Simulation summary

* reaction Rh(Cp)* → Rh* + (Cp)* on Rh(211): rev-vdW-DF2 (remark: this method missed its lab check) activation barrier from the adsorbed reactant 0.44 eV
* adsorbed CH on Si-terminated NbSi$_2$(10$\bar{1}$2): rev-vdW-DF2 shortest bond from adsorbate C to surface Si 1.83 Å, shortest bond from adsorbate C to surface Nb 2.31 Å, C-H bond length within the adsorbate 1.10 Å
* SiCl$_2$I$_2$(ads) → SiClI$_2$(ads) + Cl(ads) on Si-terminated RhSi(011) (MnP type, axes b < a < c): harmonic transition-state theory on rev-vdW-DF2 (remark: this method missed its lab check on barriers; a reactant or product has no intact minimum; further bonds break past the saddle) log10 of the forward rate constant in s⁻¹ (200 °C) 10.0, log10 of the forward rate constant in s⁻¹ (300 °C) 10.5, log10 of the forward rate constant in s⁻¹ (400 °C) 10.8, log10 of the reaction probability per collision from the gas (300 °C) 0.0
* amorphous In-Zn mixed oxide with a molar In-to-Zn ratio of 2:1, Zn atom (neighbours O at 1.94, 1.95 and 1.97 Å; H at 1.78 Å; nearest metal Zn at 2.97 Å; 1.78 Å from the defect) at an O vacancy holding two H (charge 0; as two H on metals; the missing O was bonded to 2 In and 2 Zn; nearest metals In at 2.1 Å, Zn at 2.2 Å, Zn at 2.3 Å, In at 2.3 Å and Zn at 3.3 Å): LAK on r2SCAN geometries (remark: such values missed their lab check; a learned potential made the glass) quadrupole coupling C_Q of ⁶⁷Zn 29.5 MHz, field-gradient asymmetry η 0.55